First-principles data

Compound; System; Method; Remark; ¹⁹⁵Pt dipolar hyperfine constant A_dip (A∥ = A_iso + 2A_dip) [MHz]
diamond cubic Si; nearest-neighbor Oᵢ–Pt_Si pair, charge +1, spin 1/2, about Cs symmetry, nucleus: Pt with 4 Si at 2.33 to 2.37 Å, part of the defect and with the most spin; DFT-HSE06; "transition-metal guests' couplings missed their lab check; probably depends on the cell's size; the orbital term is left out, and may be large"; 203